First-principles data

the aqueous cleavage of the Si-N bond of SiF3-NHSiH3 (a cluster model of silicon nitride) by NH2OH (by its O), 3 further explicit waters, etchant at 1 mol/L, associative path by r2SCAN-D4/SMD//B3LYP-D4 (remark: this method missed its lab check) → Gibbs free energy of the reactant complex relative to the separated reactants at 25 °C 22.8 kJ/mol, Gibbs free energy of the first intermediate (adduct) relative to the separated reactants at 25 °C 11.3 kJ/mol, Gibbs free energy change from the isolated reactants to the second transition state (hydrogen transfer) at 25 °C 15.7 kJ/mol, free energy of intermediate 2 (an adduct) with respect to the isolated reactants at 25 °C -23.1 kJ/mol, ΔG‡ for Si-O bond formation via TS3 measured from the separated reactants at 25 °C 15.7 kJ/mol, G_rel of the 3rd intermediate (adduct, T = 25 °C, zero at isolated reactants) 3.0 kJ/mol
hydrolysis of the Si–O bond in the SiO2 cluster model Si(OH)2F-OSiH3 by H2O in aqueous solution, 3 further explicit waters, in pure water, associative path by PBE0-D3(BJ)/SMD//B3LYP-D4 (remark: this method missed its lab check) → Gibbs free energy of the reactant complex relative to the separated reactants at 25 °C 3.1 kJ/mol, ΔG_TS1 relative to the sum of the isolated reactants (Si–O bond making, T = 25 °C) 39.2 kJ/mol, Gibbs free energy of the first intermediate (adduct) relative to the separated reactants at 25 °C 27.9 kJ/mol, free energy of intermediate 2 (an adduct) with respect to the isolated reactants at 25 °C 42.9 kJ/mol, ΔG‡ for H transfer via TS3 measured from the separated reactants at 25 °C 46.7 kJ/mol, G_rel of the 3rd intermediate (adduct, T = 25 °C, zero at isolated reactants) 50.5 kJ/mol
aqueous cleavage of the Si-F bond of Si(OH)3-F by water (helped by F⁻), 3 further explicit waters, etchant at 1 mol/L, associative path by LC-ωPBE-D3(BJ)/SMD//B3LYP-D4 (remark: this method missed its lab check) → Gibbs free energy of the reactant complex relative to the separated reactants at 25 °C 5.1 kJ/mol, ΔG_TS1 relative to the sum of the isolated reactants (Si–O bond making, T = 25 °C) 37.8 kJ/mol, Gibbs free energy of the first intermediate (adduct) relative to the separated reactants at 25 °C 30.7 kJ/mol, free energy of intermediate 2 (an adduct) with respect to the isolated reactants at 25 °C 34.1 kJ/mol, relative Gibbs energy of TS3 (Si-F scission and H transfer, 25 °C, separated reactants = 0) 56.8 kJ/mol, ΔG_PC relative to isolated reactants (T = 25 °C) 19.5 kJ/mol
the aqueous cleavage of the Si-C bond of SiF3-CH3 (a cluster model of a low-k organosilicate) by water, 1 further explicit water, in pure water, associative path by ωB97M-V/SMD//B3LYP-D4 (remark: this method missed its lab check) → Gibbs free energy of the reactant complex relative to the separated reactants at 25 °C 20.6 kJ/mol, Gibbs energy of the first transition state relative to the separated reactants (2 Si-O bonds form, 25 °C) 64.2 kJ/mol, ΔG(separated reactants → intermediate adduct) at 25 °C 61.5 kJ/mol, ΔG‡(TS2) with respect to the separated reactants for Si–C scission with H transfer at 25 °C 180.9 kJ/mol, ΔG_PC relative to isolated reactants (T = 25 °C) -62.5 kJ/mol
wet chemical oxidation of the Si-Si bond of Si(SiH3)F2-SiH3 (Si cluster model) with aqueous H2O2, 3 further explicit waters, etchant at 1 mol/L, multistep oxidation by ωB97M-V/SMD//B3LYP-D4 (remark: this method missed its lab check) → Gibbs free energy of the reactant complex relative to the separated reactants at 25 °C 22.2 kJ/mol, ΔG‡(TS1) vs. separated reactants (Si–O formation + H transfer, 25 °C) 38.7 kJ/mol, ΔG(separated reactants → intermediate adduct) at 25 °C 37.4 kJ/mol, TS2 free energy relative to the sum of the isolated reactants (Si-O forms as Si-Si and O-O break with H transfer, T = 25 °C) 64.1 kJ/mol, ΔG_PC relative to isolated reactants (T = 25 °C) -528.1 kJ/mol
wet-etch step in which HCl in water breaks the Ge-O bond of the GeO2 cluster model Ge(OH)3-OGe(OH)3, 3 further explicit waters, etchant at 1 mol/L, its parts already together, associative path by ωB97M-V/SMD//B3LYP-D4 (remark: this method missed its lab check) → Gibbs free energy of the reactant complex relative to the separated reactants at 25 °C 5.0 kJ/mol, Gibbs free energy of the first intermediate (adduct) relative to the separated reactants at 25 °C 20.6 kJ/mol, free energy of intermediate 2 (an adduct) with respect to the isolated reactants at 25 °C 12.2 kJ/mol, free energy of the third transition state (Ge-O bond breaking) with respect to the isolated reactants at 25 °C 20.6 kJ/mol, ΔG_PC relative to isolated reactants (T = 25 °C) 8.0 kJ/mol
aq. HO2⁻ oxidation of SiHF2-GeH3 (Si-Ge bond, cluster model for SiGe), 3 further explicit waters, etchant at 1 mol/L, multistep oxidation by PBE0-D3(BJ)/SMD//B3LYP-D4 (remark: this method missed its lab check) → Gibbs free energy of the reactant complex relative to the separated reactants at 25 °C 27.4 kJ/mol, ΔG(separated reactants → intermediate adduct) at 25 °C -47.3 kJ/mol, ΔG(isolated reactants → TS2) at 25 °C (Ge-O formation, Si-Ge and O-O cleavage and H transfer in TS2) -20.9 kJ/mol, ΔG_PC relative to isolated reactants (T = 25 °C) -493.9 kJ/mol
cleavage of the Si–H bond in the Si(OSiH3)3–H cluster model of native silicon oxide by OH⁻ in aqueous solution, 3 further explicit waters, etchant at 1 mol/L, associative path by ωB97M-V/C-PCM//B3LYP-D4 (remark: this method missed its lab check) → Gibbs free energy of the reactant complex relative to the separated reactants at 25 °C 44.3 kJ/mol, ΔG‡(TS1) vs. separated reactants (Si–O formation + H transfer, 25 °C) 40.5 kJ/mol, Gibbs free energy of the first intermediate (adduct) relative to the separated reactants at 25 °C -2.5 kJ/mol, Gibbs free energy of TS2 (Si–H bond cleavage) relative to the separated reactants at 25 °C 52.8 kJ/mol, Gibbs free energy of the second intermediate (bond cleaved, new group on the central atom) relative to the separated reactants at 25 °C 20.6 kJ/mol, ΔG‡ of TS3 (step with 2 H transfers) with respect to the separated reactants at 25 °C 26.1 kJ/mol
wet-etch step in which H3PO4 in water breaks the Y-O bond of the Y2O3 cluster model Y(OH)2(H2O)-OY(OH)2(H2O), 3 further explicit waters, etchant at 1 mol/L, a path on which the metal first binds the new group by ωB97M-V/C-PCM//B3LYP-D4 (remark: this method missed its lab check; includes the metal's uptake of water; the metal may hold too few waters; forms with a further bridge, which can be much lower, were left out) → Gibbs free energy of the reactant complex relative to the separated reactants at 25 °C -116.3 kJ/mol, Gibbs free energy of the first intermediate (bond intact, new non-water ligand on the metal) relative to the separated reactants at 25 °C -164.5 kJ/mol, G(INT2) − G(separated reactants) at 25 °C (bond intact, new non-aqua ligand on the metal) -163.5 kJ/mol, ΔG‡ for Y-O bond formation via TS3 measured from the separated reactants at 25 °C -142.1 kJ/mol, IM3 free energy (ΔG) measured from the separate reactants at 25 °C with a new group other than water attached to the metal before bond cleavage -152.8 kJ/mol, G(TS4) − G(separated reactants) for H transfer at 25 °C -139.4 kJ/mol
aqueous cleavage of the Si-O bond of Si(C(CH3)3)(OH)2-OSiH3 (a cluster model of a low-k film or a silane's monolayer) by F⁻, 3 further explicit waters, etchant at 1 mol/L, associative path by r2SCAN-D4/SMD//B3LYP-D4 (remark: this method missed its lab check) → Gibbs free energy of the reactant complex relative to the separated reactants at 25 °C 11.0 kJ/mol, ΔG_TS1 relative to the sum of the isolated reactants (Si–F bond making, T = 25 °C) 63.6 kJ/mol, ΔG(separated reactants → intermediate adduct) at 25 °C 47.8 kJ/mol, Gibbs free energy of TS2 (Si–O bond cleavage) relative to the separated reactants at 25 °C 77.3 kJ/mol, ΔG_PC relative to isolated reactants (T = 25 °C) 21.0 kJ/mol
cleavage of the Si–Si bond in the Si cluster model Si(SiH3)2(OH)-SiH3 by H3PO4 in water, 3 further explicit waters, etchant at 1 mol/L, direct path with no adduct by ωB97M-V/SMD//B3LYP-D4 (remark: this method missed its lab check) → Gibbs free energy of the reactant complex relative to the separated reactants at 25 °C 22.0 kJ/mol, Gibbs energy of the transition state relative to the separated reactants (Si-O forms, Si-Si breaks and H transfer, 25 °C) 121.2 kJ/mol, ΔG_PC relative to isolated reactants (T = 25 °C) -75.7 kJ/mol
the aqueous cleavage of the Si-O bond of Si(OH)3-OGa(OH)2(H2O) (a cluster model of a silicate of Ga) by HF2⁻, 3 further explicit waters, etchant at 1 mol/L, associative path by ωB97M-V/C-PCM//B3LYP-D4 (remark: this method missed its lab check; includes the metal's uptake of water; the metal may hold too few waters; forms with a further bridge, which can be much lower, were left out) → Gibbs free energy of the reactant complex relative to the separated reactants at 25 °C -8.9 kJ/mol, Gibbs free energy of the first intermediate (adduct) relative to the separated reactants at 25 °C 24.5 kJ/mol, ΔG(TS2, 2 H transfers) vs. separated reactants at 25 °C 27.5 kJ/mol, free energy of intermediate 2 (an adduct) with respect to the isolated reactants at 25 °C 1.6 kJ/mol, free energy of the third transition state (Si-O bond breaking) with respect to the isolated reactants at 25 °C 9.6 kJ/mol, ΔG_PC relative to isolated reactants (T = 25 °C) -19.7 kJ/mol
hydrolysis of the Si–N bond in the SiCN cluster model Si(OH)3-N(CH3)2 by H2O in aqueous solution, 3 further explicit waters, in pure water, associative path by LC-ωPBE-D3(BJ)/SMD//B3LYP-D4 (remark: this method missed its lab check) → Gibbs free energy of the reactant complex relative to the separated reactants at 25 °C -0.4 kJ/mol, G_rel of the 1st TS (Si–O formation with 2-fold H transfer, 25 °C, separated reactants as reference) 50.1 kJ/mol, ΔG(separated reactants → intermediate adduct) at 25 °C -17.3 kJ/mol, ΔG‡ of the second TS (Si–N scission with H transfer, 25 °C) measured from the separated reactants 4.0 kJ/mol, ΔG_PC relative to isolated reactants (T = 25 °C) -55.8 kJ/mol
aqueous oxidation of the Si-Si bond of Si(OH)-Si under the dimer of a nine-atom cage cut from Si(100) and capped with H (a cluster model of silicon) by peracetic acid, 3 further explicit waters, etchant at 1 mol/L, multistep oxidation by ωB97M-V/C-PCM//B3LYP-D4 (remark: this method missed its lab check) → Gibbs free energy of the reactant complex relative to the separated reactants at 25 °C 21.1 kJ/mol, G_rel of the 1st TS (Si–O formation with 2-fold H transfer, 25 °C, separated reactants as reference) 91.4 kJ/mol, ΔG(separated reactants → intermediate adduct) at 25 °C 81.0 kJ/mol, ΔG‡ of TS2 measured from the separated reactants at 25 °C (Si–O formation with Si–Si and O–O scission) 86.9 kJ/mol, ΔG_PC relative to isolated reactants (T = 25 °C) -495.1 kJ/mol
aqueous cleavage of the Hf-O bond of Hf(OH)3-OTi(OH)3 (a cluster model of doped or mixed HfO2) by HCl, 3 further explicit waters, etchant at 1 mol/L, its parts already together, a path on which the metal first binds the new group by r2SCAN-D4/SMD//B3LYP-D4 (remark: this method missed its lab check; includes the metal's uptake of water; the metal may hold too few waters; forms with a further bridge, which can be much lower, were left out) → Gibbs free energy of the reactant complex relative to the separated reactants at 25 °C -81.9 kJ/mol, ΔG_TS1 relative to the sum of the isolated reactants (Hf–Cl bond making, T = 25 °C) -47.7 kJ/mol, Gibbs free energy of the first intermediate (bond intact, new non-water ligand on the metal) relative to the separated reactants at 25 °C -80.2 kJ/mol, Gibbs free energy change from the isolated reactants to the second transition state (hydrogen transfer) at 25 °C -42.7 kJ/mol, G(INT2) − G(separated reactants) at 25 °C (bond intact, new non-aqua ligand on the metal) -48.3 kJ/mol, free energy of the third transition state (Hf-O bond breaking) with respect to the isolated reactants at 25 °C -7.8 kJ/mol
aqueous-phase silicon–nitrogen bond scission by OH⁻ in silicon oxynitride modeled as the Si(OSiH3)2(OH)-NHSiH3 cluster, 3 further explicit waters, etchant at 1 mol/L, associative path by LC-ωPBE-D3(BJ)/SMD//B3LYP-D4 (remark: this method missed its lab check) → Gibbs free energy of the reactant complex relative to the separated reactants at 25 °C -4.1 kJ/mol, ΔG‡(TS1) vs. separated reactants (Si–O formation + H transfer, 25 °C) 43.9 kJ/mol, Gibbs free energy of the first intermediate (adduct) relative to the separated reactants at 25 °C 4.7 kJ/mol, Gibbs free energy change from the isolated reactants to the second transition state (hydrogen transfer) at 25 °C 41.9 kJ/mol, free energy of intermediate 2 (an adduct) with respect to the isolated reactants at 25 °C 33.9 kJ/mol, ΔG_PC relative to isolated reactants (T = 25 °C) -38.6 kJ/mol
the aqueous cleavage of the Ge-H bond of GeH(GeH3)2-H (a cluster model of germanium) by HF, 1 further explicit water, etchant at 1 mol/L, direct path with no adduct by LC-ωPBE-D3(BJ)/SMD//B3LYP-D4 (remark: this method missed its lab check) → Gibbs free energy of the reactant complex relative to the separated reactants at 25 °C 25.6 kJ/mol, ΔG_TS relative to the free reactants at 25 °C (Ge–F formed, Ge–H broken, H transferred) 167.2 kJ/mol, ΔG_PC relative to isolated reactants (T = 25 °C) 15.6 kJ/mol
aqueous-phase oxidation of SiH(GeH3)2-GeH3 (a model cluster for SiGe) with H2O2 at the Si-Ge bond, 3 further explicit waters, etchant at 1 mol/L, one-step oxidation by LC-ωPBE-D3(BJ)/SMD//B3LYP-D4 (remark: this method missed its lab check) → Gibbs free energy of the reactant complex relative to the separated reactants at 25 °C 28.1 kJ/mol, Gibbs energy of the transition state relative to the separated reactants (Si-O forms, Ge-O forms, Si-Ge breaks, O-O breaks and 3 H transfers, 25 °C) 171.6 kJ/mol, ΔG_PC relative to isolated reactants (T = 25 °C) -379.1 kJ/mol
wet-etch step in which HF in water breaks the Si-O bond of the SiO2 cluster model Si(OSiH3)(OH)2-OSiH3, 1 further explicit water, etchant at 1 mol/L, associative path by DLPNO-CCSD(T)/CBS//B3LYP-D4 plus ωB97M-V/SMD solvation (remark: this method missed its lab check) → Gibbs free energy of the reactant complex relative to the separated reactants at 25 °C 24.2 kJ/mol, G_rel of the 1st TS (Si–F formation with 2-fold H transfer, 25 °C, separated reactants as reference) 88.5 kJ/mol, Gibbs free energy of the first intermediate (adduct) relative to the separated reactants at 25 °C 29.2 kJ/mol, ΔG(TS2, 2 H transfers) vs. separated reactants at 25 °C 77.3 kJ/mol, free energy of intermediate 2 (an adduct) with respect to the isolated reactants at 25 °C 45.1 kJ/mol, ΔG_PC relative to isolated reactants (T = 25 °C) 12.6 kJ/mol
aqueous-phase reaction SiH(GeH3)(SiH3)-SiH3 + HF2⁻ (Si–Si cleavage, SiGe cluster model), 3 further explicit waters, etchant at 1 mol/L, associative path by LC-ωPBE-D3(BJ)/SMD//B3LYP-D4 (remark: this method missed its lab check) → Gibbs free energy of the reactant complex relative to the separated reactants at 25 °C 31.5 kJ/mol, ΔG_TS1 relative to the sum of the isolated reactants (Si–F bond making, T = 25 °C) 73.1 kJ/mol, ΔG(separated reactants → intermediate adduct) at 25 °C 70.6 kJ/mol, relative Gibbs energy of TS2 at 25 °C (Si-Si bond cleavage and 2 H transfers, separated reactants = 0) 137.4 kJ/mol, ΔG_PC relative to isolated reactants (T = 25 °C) -28.9 kJ/mol
aqueous cleavage of the Ga-O bond of Ga(OH)2(H2O)-OSi(OH)3 (a cluster model of a silicate of Ga) by water, 3 further explicit waters, in pure water, hydrolysis by PBE0-D3(BJ)/SMD//B3LYP-D4 (remark: this method missed its lab check; includes the metal's uptake of water; the metal may hold too few waters; forms with a further bridge, which can be much lower, were left out) → Gibbs free energy of the reactant complex relative to the separated reactants at 25 °C -24.2 kJ/mol, ΔG_PC relative to isolated reactants (T = 25 °C) -6.3 kJ/mol
aqueous-phase silicon–oxygen bond scission by OH⁻ in silicon oxynitride modeled as the Si(NH2)(OH)2-OSiH3 cluster, 3 further explicit waters, etchant at 1 mol/L, associative path by ωB97M-V/SMD//B3LYP-D4 (remark: this method missed its lab check) → Gibbs free energy of the reactant complex relative to the separated reactants at 25 °C -5.8 kJ/mol, ΔG‡(TS1) vs. separated reactants (Si–O formation + H transfer, 25 °C) 37.9 kJ/mol, ΔG(separated reactants → intermediate adduct) at 25 °C 8.2 kJ/mol, Gibbs free energy of TS2 (Si–O bond cleavage) relative to the separated reactants at 25 °C 23.4 kJ/mol, ΔG_PC relative to isolated reactants (T = 25 °C) -11.1 kJ/mol
the aqueous cleavage of the Ge-H bond of Ge(GeH3)3-H (a cluster model of germanium) by water, 3 further explicit waters, in pure water, direct path with no adduct by LC-ωPBE-D3(BJ)/SMD//B3LYP-D4 (remark: this method missed its lab check) → Gibbs free energy of the reactant complex relative to the separated reactants at 25 °C 17.0 kJ/mol, Gibbs energy of activation Δ‡G from separated reactants (germanium–oxygen bond formation, germanium–hydrogen bond cleavage and 4 hydrogen transfers, T = 25 °C) 199.7 kJ/mol, ΔG_PC relative to isolated reactants (T = 25 °C) 22.7 kJ/mol
the aqueous oxidation of the Ge-H bond of GeH(GeH3)(OH)-H (a cluster model of germanium) by peracetic acid, 3 further explicit waters, etchant at 1 mol/L, one-step oxidation by PBE0-D3(BJ)/SMD//B3LYP-D4 (remark: this method missed its lab check) → Gibbs free energy of the reactant complex relative to the separated reactants at 25 °C 15.0 kJ/mol, Gibbs energy of activation Δ‡G from separate reactants (T = 25 °C, making Ge–O and H–O, breaking Ge–H and O–O, transferring 2 H) 93.1 kJ/mol, ΔG_PC relative to isolated reactants (T = 25 °C) -362.9 kJ/mol
aqueous cleavage of the Si-O bond of Si(OSiH3)2(CH3)-OSiH3 (a cluster model of a low-k organosilicate) by water (helped by NH4⁺), 3 further explicit waters, etchant at 1 mol/L, associative path by PBE0-D3(BJ)/SMD//B3LYP-D4 (remark: this method missed its lab check) → Gibbs free energy of the reactant complex relative to the separated reactants at 25 °C 29.9 kJ/mol, G_rel of the 1st TS (Si–O formation with 2-fold H transfer, 25 °C, separated reactants as reference) 113.3 kJ/mol, ΔG(separated reactants → intermediate adduct) at 25 °C 102.4 kJ/mol, ΔG_PC relative to isolated reactants (T = 25 °C) 35.0 kJ/mol
aqueous Si-O scission with H2PO4⁻ as the etching species (Si(OH)F2-OSiH3 cluster for SiO2), 3 further explicit waters, etchant at 1 mol/L, associative path by ωB97M-V/SMD//B3LYP-D4 (remark: this method missed its lab check) → Gibbs free energy of the reactant complex relative to the separated reactants at 25 °C 1.3 kJ/mol, ΔG_TS1 relative to the sum of the isolated reactants (Si–O bond making, T = 25 °C) 6.1 kJ/mol, ΔG(separated reactants → intermediate adduct) at 25 °C -1.7 kJ/mol, ΔG‡ of the second TS (Si–O scission with H transfer, 25 °C) measured from the separated reactants 36.1 kJ/mol, ΔG_PC relative to isolated reactants (T = 25 °C) 13.2 kJ/mol
HF2⁻ attack in aqueous solution that breaks the Si–Si bond of Si(OH)-Si at a (111)-type corner of a ten-atom silicon cage passivated with hydrogen, 3 further explicit waters, etchant at 1 mol/L, associative path by ωB97M-V/SMD//B3LYP-D4 (remark: this method missed its lab check) → Gibbs free energy of the reactant complex relative to the separated reactants at 25 °C 17.0 kJ/mol, ΔG_TS1 relative to the sum of the isolated reactants (Si–F bond making, T = 25 °C) 52.5 kJ/mol, Gibbs free energy of the first intermediate (adduct) relative to the separated reactants at 25 °C 40.6 kJ/mol, Gibbs free energy of the second intermediate (bond cleaved, new group on the central atom) relative to the separated reactants at 25 °C 47.4 kJ/mol, ΔG‡ of TS3 (step with 2 H transfers) with respect to the separated reactants at 25 °C 73.7 kJ/mol, ΔG_PC relative to isolated reactants (T = 25 °C) -62.0 kJ/mol
aqueous cleavage of the Si-O bond of Si(OH)3-OGe(OH)3 (a cluster model of SiGe's oxide) by water (helped by H3PO4), 3 further explicit waters, etchant at 1 mol/L, associative path by LC-ωPBE-D3(BJ)/SMD//B3LYP-D4 (remark: this method missed its lab check) → Gibbs free energy of the reactant complex relative to the separated reactants at 25 °C 16.6 kJ/mol, Gibbs free energy of the first intermediate (adduct) relative to the separated reactants at 25 °C 61.7 kJ/mol, ΔG(TS2, 2 H transfers) vs. separated reactants at 25 °C 67.7 kJ/mol, free energy of intermediate 2 (an adduct) with respect to the isolated reactants at 25 °C 65.5 kJ/mol, ΔG‡ for H transfer via TS3 measured from the separated reactants at 25 °C 65.0 kJ/mol, G_rel of the 3rd intermediate (adduct, T = 25 °C, zero at isolated reactants) 64.1 kJ/mol
Si-Si bond cleavage in SiH(SiH3)(OH)-SiH3 (a cluster model of silicon) by F⁻ in aqueous solution, 3 further explicit waters, etchant at 1 mol/L, associative path by ωB97M-V/SMD//B3LYP-D4 (remark: this method missed its lab check) → Gibbs free energy of the reactant complex relative to the separated reactants at 25 °C 21.8 kJ/mol, ΔG_TS1 relative to the sum of the isolated reactants (Si–F bond making, T = 25 °C) 41.6 kJ/mol, Gibbs free energy of the first intermediate (adduct) relative to the separated reactants at 25 °C 31.5 kJ/mol, Gibbs free energy of the second intermediate (bond cleaved, new group on the central atom) relative to the separated reactants at 25 °C 46.4 kJ/mol, ΔG_PC relative to isolated reactants (T = 25 °C) -63.9 kJ/mol
breaking of the Si-N bond by HF2⁻(aq) in SiN_x modeled as the cluster SiH(OH)2-NHSiH3, 3 further explicit waters, etchant at 1 mol/L, associative path by LC-ωPBE-D3(BJ)/SMD//B3LYP-D4 (remark: this method missed its lab check) → Gibbs free energy of the reactant complex relative to the separated reactants at 25 °C 18.2 kJ/mol, ΔG_TS1 relative to the sum of the isolated reactants (Si–F bond making, T = 25 °C) 50.4 kJ/mol, Gibbs free energy of the first intermediate (adduct) relative to the separated reactants at 25 °C 34.9 kJ/mol, ΔG(TS2, 2 H transfers) vs. separated reactants at 25 °C 58.3 kJ/mol, free energy of intermediate 2 (an adduct) with respect to the isolated reactants at 25 °C 0.9 kJ/mol, ΔG_PC relative to isolated reactants (T = 25 °C) -16.5 kJ/mol
aqueous cleavage of the Si-O bond of SiH2(SiH3)-OH (a cluster model of silicon) by HF with H3O⁺, 3 further explicit waters, etchant at 1 mol/L, its parts already together, associative path by ωB97M-V/C-PCM//B3LYP-D4 (remark: this method missed its lab check) → Gibbs free energy of the reactant complex relative to the separated reactants at 25 °C 29.3 kJ/mol, G_rel of the 1st TS (Si–F formation with 2-fold H transfer, 25 °C, separated reactants as reference) 51.1 kJ/mol, ΔG(separated reactants → intermediate adduct) at 25 °C 14.0 kJ/mol, ΔG_PC relative to isolated reactants (T = 25 °C) -2.3 kJ/mol
aqueous cleavage of the Si-O bond of Si(OH)-O at a corner of the prism Si6O9, on the edge between its two triangles, whose other corners bear H (a cluster model of SiO2) by HF2⁻, 3 further explicit waters, etchant at 1 mol/L, associative path by ωB97M-V/C-PCM//B3LYP-D4 (remark: this method missed its lab check) → Gibbs free energy of the reactant complex relative to the separated reactants at 25 °C 18.9 kJ/mol, ΔG_TS1 relative to the sum of the isolated reactants (Si–F bond making, T = 25 °C) 45.5 kJ/mol, Gibbs free energy of the first intermediate (adduct) relative to the separated reactants at 25 °C 17.3 kJ/mol, ΔG(TS2, Si–F formation + H transfer) vs. separated reactants at 25 °C 60.5 kJ/mol, free energy of intermediate 2 (an adduct) with respect to the isolated reactants at 25 °C 57.4 kJ/mol, ΔG_PC relative to isolated reactants (T = 25 °C) 12.5 kJ/mol